Simulation summary

| formula | space group | case | method | result | expt. |
|---|---|---|---|---|---|
| InAlP$_{2}$ | P$\bar{4}$m2 | +3% uniaxial strain along [001] | DFT-PBEsol | calculated smallest direct gap 1.539 eV | Al0.5In0.5P (alloy, F-43m): smallest direct gap = 2.61 eV (film, 6e+17 carriers per cm³, p-type cladding layer in laser structure, photoreflectance) |
| Ta2RhNi8 | C2/m | - | MACE-MPA-0 (machine-learned potential) | shear modulus (Hill average) 89.15 GPa; Young's modulus (Hill average) 235.4 GPa; Poisson's ratio (Hill average) 0.320; longitudinal speed of sound in a polycrystal 5.435 km/s; transverse speed of sound in a polycrystal 2.796 km/s; elastic Debye temperature 403.1 K | - |